compound & symmetry & case & theory & remark & result \\
\hline
TaNb$_{2}$MoS$_{8}$ & Pmm2 & neutral point defect Va$_{Nb}$ (site 1 of 2), cell size N$_{atoms}$ = 24 & WC & - & density of states within about 0.4 eV of the Fermi level 0.511 states/eV per atom \\
Y$_{3}$FeAg & - & slab model of the (010) surface, thickness ≈ 8 Å, indices referred to the ordered cell, Au substituted for the outermost Ag & hybrid DFT (HSE06) & - & theoretical band gap 0.0 eV \\
CdHg2SSe2 & Cmc21 & - & PET-OMAD-S (machine-learned potential) & - & formation energy -0.3 eV per atom \\
Ca$_{5}$P$_{3}$H & P6$_{3}$/mcm & neutral point defect Ar$_{i}$, cell size N$_{atoms}$ = 36 & DFT (LDA) & - & theoretical widest gap near the Fermi level 0.719 eV; theoretical gap between filled and empty levels 0.719 eV \\
CaPtAl & Pbcm & (010) surface, 7.5 Å thick & BEEF-vdW & doubtful: it includes the strain energy of another functional's geometry & surface energy 1.2 J/m² \\
Co2Cu5Al & R-3m & Ni substituting for Co, 12.5% Ni & DFT-PBEsol & - & lattice constant a 2.544 Å; lattice constant c 49.28 Å; mean distance from the doped site to its 12 nearest neighbours 2.521 Å; change in volume per atom 0.053 % \\
In2Ga2P3As & P3m1 & (11-20) surface, 8.0 Å film & DFT (r2SCAN) & - & electron affinity 3.7 eV \\
linzhiite (FeSi$_{2}$) & - & point defect Ag$_{Si}$, site fraction 1/16 & hybrid DFT (HSE06) & - & density of states within about 0.4 eV of the Fermi level 0.141 states/eV per atom \\
RhNi$_{3}$Se$_{8}$ & P-3m1 & - & r²SCAN-L & doubtful: it includes the strain energy of another functional's geometry & formation energy -0.3 eV per atom \\
MgHg2ZnTe4 & R3m & - & DFT-PBEsol & - & volume 33 Å³ per atom \\
TaNb3W3Mo & R3m & V substituting for Ta, 1 in 4 & DFT-PBEsol & - & substitution energy 0.2 eV \\
TiNb$_{2}$CN$_{2}$ & I4/mmm & (110) surface, 6.5 Å thick & rev-vdW-DF2 & - & density of states within about 0.2 eV of the Fermi level 0.473 states/eV per atom \\
YTe$_{2}$ & - & slab model of the (100) surface, ca. 11 Å thick, outermost tellurium exchanged for sulfur & hybrid DFT (HSE06) & - & work function 6.1 eV \\
PtAl4Ge & - & (101) film, about 14 Å thick (on the ordered crystal's own axes), with Tl for the outermost Al & v2-sregTM & - & density of states within about 0.2 eV of the Fermi level 0.217 states/eV per atom \\
CaAlB$_{3}$O$_{7}$ & Cmme & neutral point defect Va$_{Ca}$, cell size N$_{atoms}$ = 48 & hybrid DFT (HSE06) & - & theoretical widest gap near the Fermi level 6.791 eV; theoretical gap between filled and empty levels 0.000 eV; net spin moment of the cell 2 μB; largest spin moment on one atom 0.265 μB \\
C54 TiSi2 & Fddd & Re substituting for Si, 1 in 24 & DFT (r2SCAN) & - & substitution energy 1.5 eV \\
YRh$_{4}$CuGa$_{2}$ & P4/mmm & point defect Sn$_{Ga}$ (14-fold site), site fraction 1/8 & DFT (r2SCAN) & - & density of states within about 0.4 eV of the Fermi level 0.431 states/eV per atom \\
Rh3CoAl4 & P4/mmm & - & DFT (r2SCAN) & - & volume 13 Å³ per atom \\
Ca$_{2}$TeCl$_{2}$ & P-3m1 & point defect Se$_{Te}$, site fraction 1/6 & DFT-PBEsol & doubtful: the cells may differ in a second way, such as a distortion that only some of them made, so their differences needn't come from the stated change & theoretical widest gap near the Fermi level 2.336 eV; theoretical gap between filled and empty levels 2.336 eV \\
V$_{12}$MoWMn$_{2}$ & I4/mmm & - & DFT-PBEsol & - & bulk modulus 224 GPa \\
UFe4Sn2 & P42/mnm, #136 & (1 0 0) facet, 10.6-Å-thick slab & DFT (r2SCAN) & doubtful & work function 4.2 eV \\
Pd6Ge2Sb & P-62m & - & PET-OMat-S (machine-learned potential) & - & elastic constant C44 59.68 GPa; Poisson's ratio (Hill average) 0.376; longitudinal speed of sound in a polycrystal 4.274 km/s; transverse speed of sound in a polycrystal 1.906 km/s; elastic Debye temperature 252.9 K \\
Ti$_{2}$Sn$_{2}$SSe$_{7}$ & Cm & 2D slab, 2L & r²SCAN+D3(BJ) & - & cleavage energy 0.4 J/m² \\
Sc$_{8}$BiSbSe$_{6}$ & Cmmm & - & DFT (r2SCAN) & - & volume 22 Å³ per atom \\
Al$_{8}$PAs$_{5}$Sb$_{2}$ & Pm & neutral point defect Va$_{Al}$ (site 6 of 8), cell size N$_{atoms}$ = 64 & mTASK & - & theoretical widest gap near the Fermi level 1.688 eV; theoretical gap between filled and empty levels 0.000 eV \\
Ba$_{4}$PI$_{5}$ & C2/m & (100) surface, 10.1 Å thick & DFT-PBEsol & - & surface energy 0.1 J/m² \\
HgZn$_{2}$Se$_{3}$ & Cc & point defect Bi$_{Hg}$, site fraction 1/6 & DFT (r2SCAN) & - & lattice constant a 7.189 Å; lattice constant b 12.52 Å; lattice constant c 7.094 Å; mean distance from the doped site to its 4 nearest neighbours 2.880 Å; change in volume per atom 1.612 % \\
LiSeAsS & Cm & (010) surface, 10.6 Å thick & DFT-PBEsol & - & theoretical band gap 0.9 eV \\
CdIn$_{4}$Sb$_{4}$S & R3m & (11-20) surface, 6.8 Å thick & DFT (r2SCAN) & - & electron affinity 4.3 eV \\
GaGe$_{2}$Bi & I-42d & (110) surface, 8.5 Å thick & r²SCAN+SOC & - & surface energy 0.7 J/m² \\
GaAl$_{4}$P$_{4}$As & Cm & - & TM & doubtful & mean electron effective mass 0.33 electron masses \\
LuPtSn & P31m & neutral point defect Sn$_{Pt}$ (next to 3 Lu and 6 Sn), 27 atoms per supercell, pure elements as reference & SOGGA11 & doubtful: it includes the strain energy of another functional's geometry & formation energy 3.4 eV \\